Crystal & System & Theory & Remark & Enthalpy at 298 K relative to the separated reactants [kJ/mol] \\
\hline
NbI$_{5}$···SiF$_{2}$ reactant complex on the gas-phase insertion pathway to Nb(SiF$_{2}$I)I$_{4}$ & singlet state & PBE0-D3(BJ)//ωB97X-D3(BJ) & not checked against measurements & -35.2 \\
the reactant complex of the gas-phase silylation CuI + Si2H6 → Cu(SiH3) + SiH3I & singlet & ωB97M-V//ωB97X-D3(BJ) & not checked against measurements & -89.2 \\
pre-reactive complex for gas-phase ligand exchange between MoF$_{6}$ and Al(CH$_{3}$)$_{3}$ to form Mo(CH$_{3}$)F$_{5}$ and Al(CH$_{3}$)$_{2}$F & singlet state & r2SCAN-D4//ωB97X-D3(BJ) & not checked against measurements & -27.0 \\
product complex of the gas-phase reaction Al(CH3CH(CH3)O)(CH3)2 + Si(OH)2(OSiH3)2 → Al(OSi(OH)(OSiH3)2)(CH3)2 + CH3CH(CH3)OH & singlet; second reactant: a molecular model of a geminal silanol; surface modeled: silica & PBE0-D3(BJ)//ωB97X-D3(BJ) & not checked against measurements & -153.0 \\